Task: estimate the ωB97M-V//r2SCAN+rVV10 result for the reaction O-H* + Hf(NMe2)4 → O-Hf(NMe2)3* + HNMe2 (Hf(NMe2)4 = tetrakis(dimethylamido)hafnium) at a full inhibitor layer of 1-hexyne (bound by BuCCH + OH* → C6H9* + H2O; 5.0 per nm²), less one molecule per cell, on amorphous HfO2 with 6.7 OH per nm² (1.19 nm² cell) (remark: not checked against measurements; a surface atom is drawn up, over an unknown barrier; one patch of a glass that a learned potential made).
Answer: ΔE_r for forming the adsorbed products from the non-interacting reactants -0.43 eV